{"compound": "TmCo₄B₄ (thulium cobalt boride)", "space_group": "P4₂/nmc, No. 137", "method": "r²SCAN", "average net Bader charge per Tm atom [e]": 1.73, "average net Bader charge per Co atom [e]": -0.01, "average net Bader charge per B atom [e]": -0.42}
{"compound": "As1 P2 Sr2 Zn2", "space_group": "C2/m, No. 12", "method": "r²SCAN shifted to the HSE06 gap", "computed excess of the optical onset over the energy gap [eV]": 0.36, "direct optical absorption onset E_onset at 10 μm⁻¹ [eV]": 2.03, "α at 589 nm (direct transitions only) [per μm]": 11, "ideal solar cell efficiency for a 0.5 μm thick absorber with direct absorption only [%]": 15.1}